DFT results

Formula; Space group; Theory; Sliding energy barrier [meV/Å²]; Interlayer slip barrier (harder-to-shear interface if there are two) [meV/Å²]
SSe2Zr; P21/m; optB86b-vdW; 1.99; 1.99
Ba3Be2Si2; R-3m; rev-vdW-DF2; 0.85; 0.85
CI2Y2; P-3m1; r2SCAN+rVV10; 1.04; 1.04
AlSe; P-62c; r2SCAN+rVV10; 0.29; 0.29